Simulation summary

V3La2Rb3O12 (C2/c) was studied in r2SCAN meta-GGA, where its mass density equals 4.40 g/cc, its energy relative to competing phases equals 16 meV/atom and its E_coh equals 5.84 eV atom⁻¹.